DFT results

With DFT (PBEsol), we obtain for Li₂MnGeSe₄ (I-42m) (up-up-down spin configuration) a net magnetization of 0.21 μ_B/atom.